First-principles data

Compound, Space group, Theory, Molecular-field ordering temperature without the contribution of the 4f moments [K], Curie-Weiss temperature ΘCW (4f moments not included) [K]
BaTb2NiO5, Immm, r²SCAN, 270, -255